low-density a-InGaZnO$_4$ (ρ = 5.24 g/cm³), In atom (bonded to 4 O; to 5 O without the defect; 2.58 Å from the defect) at an O vacancy (charge +2; the missing O was bonded to 1 In, 1 Ga and 1 Zn; nearest metals In at 2.6 Å, Zn at 2.9 Å and Zn at 3.4 Å) | LAK on r²SCAN geometries (remark: such values missed their lab check, which had only other elements; a learned potential made the glass; includes a lasting rearrangement of the glass) | C_Q (e²qQ/h) of ¹¹⁵In: 375 MHz
alpha-quartz SiO$_2$, V$_\text{Si}$, charge -3, spin 1/2, about C1 symmetry, nucleus: O with 1 Si at 1.57 Å, 2.35 Å from the atom with the most spin | PBEsol on HSE06 geometries (remark: HSE06, which gave the structure, may spread the hole too far) | isotropic ¹⁷O hyperfine constant A$_{iso}$: -102 MHz | ¹⁷O anisotropic hfi parameter (A∥ − a)/2: -49.8 MHz | ¹⁷O quadrupolar coupling constant C$_Q$: -5.48 MHz | Voronoi spin population of the atom: 0.339 electrons